The reaction O-[C4H12NSi]* + Ru(EtCp)(dmpd) → O-Ru(EtCp)* + [C4H12NSi]dmpd (Ru(EtCp)(dmpd) = (2,4-dimethylpentadienyl)(ethylcyclopentadienyl)ruthenium) at a full inhibitor layer of bis(dimethylamino)dimethylsilane (bound by SiMe2(NMe2)2 + H* → SiC4H12N* + C2H7N; 0.7 per nm²) on methylated amorphous SiO2 (a model of SiOCH), with 2.8 Si-CH3 and 1.4 OH per nm² (1.45 nm² cell, gas at 10 Pa) was studied in transition-state theory on rev-vdW-DF2//r2SCAN+rVV10 (remark: not checked against measurements; a higher saddle may lie on the way; one patch of a glass that a learned potential made; the slab may have a lower form; with estimated vibrations), where its log10 of the net turnover frequency in s⁻¹ at 150 °C, neglecting competing reactions equals -33.0, its log10 of the net turnover frequency in s⁻¹ at 250 °C, neglecting competing reactions equals -27.0 and its log10 of the net turnover frequency in s⁻¹ at 350 °C, neglecting competing reactions equals -22.8.